First-principles data

GFN1-xTB (tight binding) run on trigonal InGa7P8 (P3m1), (0001) biaxial strain, ε_∥ = +3%, ε_⊥ = 0 finished: total energy per atom referenced to zero strain = 20.21 meV per atom, average in-plane stress (tensile positive) = 4.396 GPa
SCAN run on hexagonal WMo3C4 (P63/mmc), under biaxial strain of -1.2% in the (0001) plane finished: density of states within about 0.4 eV of the Fermi energy = 0.307 states/eV per atom
DFT (LDA) run on monoclinic NbW3Te8 (Pm) (remark: doubtful: it includes the strain energy of another functional's geometry) finished: E_form = -0.20 eV atom⁻¹
DFT (r2SCAN) run on cubic Mg3ZnO4 (Pm-3m) finished: effective mass of electrons = 0.30 m0
revTPSS run on tetragonal W2MoGe3Si3 (I4mm) finished: density of states within about 0.2 eV of the Fermi energy = 0.154 states/eV per atom
RPBE run on BaSr2O3 (P-3m1) (remark: doubtful) finished: harmonic mean of the directional hole effective masses = 1.164 m0
DFT (PBE) run on orthorhombic Cs2Pt3S2Se2 (Fmm2), under biaxial strain of -1% in the (001) plane (remark: doubtful) finished: harmonic mean of the directional hole effective masses = 1.536 m0
WC run on B2AsSb (P-4m2), +1% biaxial strain in the (001) plane finished: cell volume per atom = 16.3 A^3/atom
DFT (PBEsol) run on BaAl2 (Fd-3m), on the lattice of CaAl2 finished: Hill-averaged Poisson ratio = 0.254, isotropic aggregate V_P = 5.557 km/s, isotropic aggregate V_S = 3.193 km/s, Debye temperature from elastic wave velocities = 383.1 K
optB88-vdW run on orthorhombic PbSi2C2Sn (Imm2) finished: density of states within about 0.2 eV of the Fermi energy = 0.194 states/eV per atom
DFT (PBEsol) run on monoclinic Ga3AlO6 (Cm), +1% uniaxial deformation along [010] finished: a = 12.13 Å, unit cell dimension b = 3.055 Å, c-axis lattice parameter = 5.769 Å, calculated density = 5.310 g/cm³, avg. NN distance r_NN = 1.838 Å, smallest first-neighbour distance of aluminum = 1.780 Å
GFN1-xTB (tight binding) run on orthorhombic Ga4P3As (Pmm2) (remark: without LO-TO splitting) finished: highest Γ-point phonon frequency = 332 1/cm